Computed values

According to DFT-r2SCAN, a Si substitutional on As (Si_As) (next to 3 Au and 6 Ca) in CaAuAs (P31m) (1 of 9 replaced) has a lattice constant a of 7.203 angstrom, a lattice parameter c of 4.231 angstrom, an average of the 9 shortest interatomic distances from the doping site of 2.860 angstrom and a lattice volume change on a per-atom basis of 0.054 %.
According to r2SCAN+rVV10, Sc2Ni2Zn(010) (Immm) (thickness t = 5.1 Å) has a surface energy γ of 2.06 J m-2.
At the GAM level, the neutral In vacancy (V_In) (next to 1 In and 3 Te) in ordered In0.5Ga0.5S0.5Te0.5 (Pm) (periodic cell with 32 atoms) shows a highest spin moment of any atom of 0.127 μ_B.
At the DFT-PBEsol level, BaYPt2(110) (P4/mmm) (thickness t = 7.5 Å) (remark: doubtful) shows an electronic DOS in a window of about ±0.2 eV centered on the Fermi energy of 0.567 states/eV per atom.
According to PET-OMAD-S (machine-learned potential), MoPt2SiGe2 (Pmc21) has an average volume per atom of 15.3 Å3/atom.
According to r2SCAN+SOC, alpha-Nb2C(010) (Pnma) (thickness t = 4.6 Å) has a workfunction of 3.54 eV.
At the DFT-r2SCAN level, a neutral native In interstitial (In_i) in ordered CuIn0.5Al0.5O2 (Pmma) (32-site supercell, all Δμ = 0 relative to the elemental phases) shows a formation energy of 3.57 eV.
At the PBEsol+DMFT level, a Mn substitutional on Cu (Mn_Cu) in delafossite CuInO2 (R-3m) (1 of 7 replaced) shows a long-time d-shell moment in the paramagnet (maximum over sites) of 4.703 μ_B and a largest instantaneous d-shell magnetic moment of 4.736 μ_B.
According to HISS, KGaPH (P3m1) (remark: doubtful: differences from other cells or methods may come from unequal k-meshes, smearings or other settings) has a computed largest eigenvalue gap in the neighborhood of the Fermi level of 3.329 eV and a computed HOMO-LUMO energy gap ΔE_HL of 3.329 eV.
According to MACE-MPA-0 (machine-learned potential), HfAu2Al(10-10) (P63/mmc) (thickness t = 7.6 Å) has a surface energy γ of 1.58 J m-2.
According to DFT-HSE06, Sr3PdSn3Bi2(10-10) (P-62m) (thickness t = 7.1 Å) (remark: doubtful: it includes the strain energy of another functional's geometry) has a surface energy γ of 0.36 J m-2.
According to MACE-MPA-0 (machine-learned potential), WIrCo2 (Cmcm) has an arithmetic mean of the Voigt and Reuss shear moduli of 160.3 GPa, a Young's modulus (Voigt–Reuss–Hill average) of 410.0 GPa, a Poisson's ratio (Voigt–Reuss–Hill average) of 0.279, a polycrystalline P-wave velocity of 5.696 km/s, a transverse wave speed c_T in a polycrystalline solid of 3.153 km/s and a θ_D from the mean sound velocity of 448.0 K.
According to N12, TiMo3 (Immm) has an electronic DOS in a window of about ±0.4 eV centered on the Fermi energy of 0.722 states/eV per atom.
According to DFT-HSE06, a Pb substitutional on Si (Pb_Si) in BaSi2 (P4332) (1 of 32 replaced) has a ΔE_sub of 0.49 eV.
At the DFT-HSE06 level, elpasolite Rb2NaHoF6 (remark: doubtful) shows a computed largest eigenvalue gap in the neighborhood of the Fermi level of 7.375 eV and a computed HOMO-LUMO energy gap ΔE_HL of 7.375 eV.
According to DFT-HSE06, a Bi substitutional on Te (Bi_Te) in CdZn2STe2 (C222) (x_Bi = 25%) has a computed HOMO-LUMO energy gap ΔE_HL of 0.000 eV.
At the r2SCAN+rVV10 level, ordered NiGa0.8Al0.2(110) (P4/mmm) (thickness t = 8.2 Å) (remark: doubtful) shows an electronic DOS in a window of about ±0.2 eV centered on the Fermi energy of 0.562 states/eV per atom.
At the r2SCAN+D3(BJ) level, the neutral P vacancy (V_P) in ordered AlP0.5As0.5 (Pca21) (periodic cell with 32 atoms) shows a M_tot per cell of 1 μ_B and a highest spin moment of any atom of 0.128 μ_B.
According to r2SCAN+SOC, Pt2Ni3CuAl6 (Cm) has an electronic DOS in a window of about ±0.4 eV centered on the Fermi energy of 0.303 states/eV per atom.
At the DFT-PBEsol level, Ru2CuAl6(100) (C2/m) (thickness t = 4.2 Å) shows a surface energy γ of 1.67 J m-2.
According to DFT-HSE06, an As substitutional on Sb (As_Sb) in chalcopyrite ZnSiSb2 (1 of 32 replaced) has a ΔE_sub of -0.37 eV.
At the rVV10 level, Zr2VTe6 (C2/m) shows an electronic DOS in a window of about ±0.2 eV centered on the Fermi energy of 0.643 states/eV per atom, a spin polarization near E_F of 65.76 %, an arithmetic mean of the Voigt and Reuss shear moduli of 16.01 GPa, a Young's modulus (Voigt–Reuss–Hill average) of 41.19 GPa, a highest spin moment of any atom of 1.641 μ_B and a Poisson's ratio (Voigt–Reuss–Hill average) of 0.286.
At the PET-OMAD-S (machine-learned potential) level, ordered Hf1.5Zr0.5Rh(110) (P4/mmm) (thickness t = 9.2 Å) shows a surface energy γ of 1.57 J m-2.
According to HISS, a Br substitutional on O (Br_O) in Fe2O3 (R-3c) (1 of 24 replaced) has a highest spin moment of any atom of 4.206 μ_B.